According to a dielectric-dependent hybrid + SOC, Ba0.5Sr0.5Sn0.5Ti0.5O3/KNbO3 on SrTiO3(001) (remark: this method failed a lab check: barrier for electrons) has a conduction band offset of KNbO₃ with respect to Ba₀.₅Sr₀.₅Sn₀.₅Ti₀.₅O₃ of -2.135 eV.

According to r2SCAN with HSE06 band edges, a film of HfSi on CdTe (001) (remark: this method failed a lab check: a barrier's change between two contacts on one III–V crystal; this method failed a lab check: a barrier's change between two nitrides or other such compounds on Si or Ge) has a barrier height ΦBn of 0.67 eV and a barrier height ΦBp of 0.57 eV.

At the HSE06 level, TiN(001) on InP(001) (remark: an idealized interface; the same calculation in r2SCAN failed its lab check on Si and Ge) shows a Schottky barrier height for electrons, φBn of 0.01 eV and a φB,p of 1.34 eV.

At the r2SCAN+rVV10 with HSE06 band edges level, a CsPbCl₃ (100) (Pm-3m)/CaHI (001) (P4/nmm) junction shows a valence band offset of CsPbCl₃ with respect to CaHI of 1.59 eV.

According to r2SCAN+rVV10, the Hf₅Al₃N (10-10) (P6₃/mcm)/CoCr₂O₄ (110) (Fd-3m) interface has a smallest cross-interface atomic separation of 2.15 angstrom and a potential step due to the interface dipole of 0.52 eV.

At the a dielectric-dependent hybrid + SOC level, KTa0.5Nb0.5O3/SrZrO3 on PrScO3(001) shows a valence band offset of KTa₀.₅Nb₀.₅O₃ with respect to SrZrO₃ of 0.489 eV, a theoretical Eg(KTa₀.₅Nb₀.₅O₃) of 3.208 eV and a theoretical Eg(SrZrO₃) of 5.876 eV.

At the r²SCAN level, VSb2 on 4H-SiC(0001) shows an interface energy E_int of 1.51 J/m^2.

According to r²SCAN, interfacial As occupying the Si site in the C54-TiSi₂(311)/Si(111) contact (1.3×10¹⁴ per cm²) (remark: an idealized interface; this method failed its lab check) has a Schottky barrier height for electrons, φBn of 0.29 eV and a φB,p of 0.49 eV.

At the r2SCAN+rVV10 level, the LaMg₃ (100) (Fm-3m)/AuSn (0001) (P6₃/mmc) interface shows a work of separation of 2.86 J/m^2, a smallest cross-interface atomic separation of 2.62 angstrom and a Φ(LaMg₃) − Φ(AuSn) of -1.58 eV.

At the r2SCAN+rVV10 level, the MgO (100) (Fm-3m)/Pb₂O₃ (10-1) (P2₁/c) interface shows a work of separation of 0.74 J/m^2, a smallest cross-interface atomic separation of 2.13 angstrom and a potential step due to the interface dipole of -0.30 eV.

At the r2SCAN+rVV10 level, Fm-3m NbN(100) on Pnma YScO3(001) shows a smallest cross-interface atomic separation of 2.05 angstrom and a potential step due to the interface dipole of 0.37 eV.

At the r2SCAN+rVV10 with HSE06 band edges level, P42/mnm GeO2(110) on Fdd2 Ba3P4(110) shows a valence band offset of GeO₂ with respect to Ba₃P₄ of -3.44 eV and a conduction band offset of GeO₂ with respect to Ba₃P₄ of -0.76 eV.

At the r²SCAN level, crystalline Ti₃Zr/Al₂O₃, with 7 O/nm² at the interface (remark: a learned potential made the glass) shows a vacuum work function of the separated metal slab of 3.360 eV and a work of separation W_sep without relaxation of 2.130 J/m^2.

At the r2SCAN+rVV10 level, In(101) on SrO-ended SrTiO3(001) (cubic perovskite structure) shows a vertical distance across the interface of 2.73 angstrom.

According to r2SCAN+rVV10 with HSE06 band edges, Pnma Ni2Si(100) on P2/c LuTaO4(010) (remark: this method failed a lab check: a barrier's change between two metals on one substrate) has a barrier height ΦBn of 0.92 eV and a barrier height ΦBp of 4.79 eV.

According to r2SCAN+rVV10, the NdHg (110) (Pm-3m)/RuO₂ (100) (P4₂/mnm) interface has a work of separation of 3.96 J/m^2, a smallest cross-interface atomic separation of 2.23 angstrom and a Φ(NdHg) − Φ(RuO₂) of -2.37 eV.